Compound	Space group	Case	Functional	Remark	Result
ordered PtSe<sub>1.2</sub>Te<sub>0.8</sub>	#164	In<sub>Pt</sub> defect (next to 3 Se and 3 Te), 1 in 20	HSE06+D3(BJ)	-	mean density of states in a window of roughly ±0.4 eV centred on E<sub>F</sub> 0.205 states/eV per atom
Pd<sub>3</sub>Au<sub>2</sub>Cu<sub>3</sub>	#47	Mn<sub>Pd</sub> defect (site 2 of 3), 1 in 12	r2SCAN meta-GGA	-	mean density of states in a window of roughly ±0.4 eV centred on E<sub>F</sub> 0.396 states/eV per atom; electron spin polarization in an energy window around E<sub>F</sub> -3.82 %; total spin moment per cell 4.849 μ_B; max. atomic spin moment m<sub>s</sub> 4.293 μ_B
Sc<sub>3</sub>TlB	#221	-	DFT (PBEsol)	-	mean density of states in a window of roughly ±0.4 eV centred on E<sub>F</sub> 0.993 states/eV per atom
Co<sub>6</sub>Al<sub>5</sub>CdSi<sub>3</sub>	#12	close pair	OFR2	-	mean density of states in a window of roughly ±0.4 eV centred on E<sub>F</sub> 0.629 states/eV per atom
Zr3MoC2N2	P1	neutral Zr-on-Mo antisite, 32-atom cell	HSE06 hybrid DFT	-	mean density of states in a window of roughly ±0.4 eV centred on E<sub>F</sub> 0.209 states/eV per atom
InGa3B2As6	Pm	Ge substituting for As (site 3 of 6), 1 in 12	DFT (PBEsol)	-	mean density of states in a window of roughly ±0.4 eV centred on E<sub>F</sub> 0.143 states/eV per atom
Fe<sub>2</sub>CoPtNi<sub>8</sub>	#10	Mn<sub>Fe</sub> defect, 1 in 4	DFT (PBEsol)	-	mean density of states in a window of roughly ±0.4 eV centred on E<sub>F</sub> 1.145 states/eV per atom; electron spin polarization in an energy window around E<sub>F</sub> -39.02 %; total spin moment per cell 25.11 μ_B; max. atomic spin moment m<sub>s</sub> 3.107 μ_B
TiAl	#141	neutral V<sub>Ti</sub> defect, 36-atom cell	MGGAC	-	mean density of states in a window of roughly ±0.4 eV centred on E<sub>F</sub> 0.648 states/eV per atom
LaRuPd2Al4	R-3m	neutral Al-on-Ru antisite, 32-atom cell	r²SCAN+SOC	-	mean density of states in a window of roughly ±0.4 eV centred on E<sub>F</sub> 0.417 states/eV per atom
BaPtPd<sub>2</sub>Ga<sub>4</sub>	#166	-	r2SCAN meta-GGA	-	mean density of states in a window of roughly ±0.4 eV centred on E<sub>F</sub> 0.341 states/eV per atom
La2AuCu2	P4/mbm	Cd substituting for Cu, 1 in 12	WC	-	mean density of states in a window of roughly ±0.4 eV centred on E<sub>F</sub> 0.823 states/eV per atom
V2MoRu3	P4/mmm	neutral Mo vacancy, 24-atom cell	DFT (PBEsol)	-	mean density of states in a window of roughly ±0.4 eV centred on E<sub>F</sub> 1.115 states/eV per atom
Sc3ZrPd12	P4/mmm	-	r²SCAN+rVV10	-	mean density of states in a window of roughly ±0.4 eV centred on E<sub>F</sub> 0.531 states/eV per atom
TiTaRu<sub>6</sub>	#123	neutral V<sub>Ta</sub> defect, 32-atom cell	r2SCAN meta-GGA	-	mean density of states in a window of roughly ±0.4 eV centred on E<sub>F</sub> 1.188 states/eV per atom
Co<sub>7</sub>Ni<sub>2</sub>Cu	#156	Pd<sub>Ni</sub> defect (site 2 of 2), 12.5% Pd	r2SCAN meta-GGA	-	mean density of states in a window of roughly ±0.4 eV centred on E<sub>F</sub> 0.719 states/eV per atom; electron spin polarization in an energy window around E<sub>F</sub> -64.32 %; total spin moment per cell 55.72 μ_B; max. atomic spin moment m<sub>s</sub> 1.925 μ_B
La<sub>5</sub>Ir<sub>2</sub>Sn	#69	neutral Sn<sub>i</sub> defect, 32-atom cell	r2SCAN meta-GGA	-	mean density of states in a window of roughly ±0.4 eV centred on E<sub>F</sub> 0.804 states/eV per atom
LaPdGa<sub>5</sub>	#123	Sr<sub>La</sub> defect, 1 in 4	DFT (PBEsol)	-	mean density of states in a window of roughly ±0.4 eV centred on E<sub>F</sub> 0.404 states/eV per atom
Ba<sub>2</sub>IrAl	#160	-	HSE12s	-	mean density of states in a window of roughly ±0.4 eV centred on E<sub>F</sub> 0.817 states/eV per atom
Zr5Ge3	P63/mcm	Ti substituting for Zr (15-fold site), 1 in 20	r²SCAN+D3(BJ)-ATM+SOC	-	mean density of states in a window of roughly ±0.4 eV centred on E<sub>F</sub> 0.517 states/eV per atom
IrGe<sub>4</sub>	#152	Sb<sub>Ir</sub> defect, 1 in 6	HSE06 hybrid DFT	-	mean density of states in a window of roughly ±0.4 eV centred on E<sub>F</sub> 0.242 states/eV per atom
Te<sub>3</sub>As<sub>4</sub>	#166	-	HSE12	doubtful	mean density of states in a window of roughly ±0.4 eV centred on E<sub>F</sub> 0.167 states/eV per atom
Cu3Au-type PtCu<sub>3</sub>	-	Be<sub>Pt</sub> defect, 1 in 8	r2SCAN meta-GGA	doubtful	mean density of states in a window of roughly ±0.4 eV centred on E<sub>F</sub> 0.321 states/eV per atom
LaFe4Cu3O12	Im-3	neutral O vacancy, 40-atom cell	DFT (PBEsol)	-	mean density of states in a window of roughly ±0.4 eV centred on E<sub>F</sub> 0.597 states/eV per atom; electron spin polarization in an energy window around E<sub>F</sub> -23.63 %; total spin moment per cell 20.11 μ_B; max. atomic spin moment m<sub>s</sub> 2.468 μ_B
AgCu<sub>8</sub>In<sub>3</sub>	#156	Sn<sub>In</sub> defect (next to 3 Ag, 12 Cu and 1 In), 1 in 9	vdW-DF2	-	mean density of states in a window of roughly ±0.4 eV centred on E<sub>F</sub> 0.300 states/eV per atom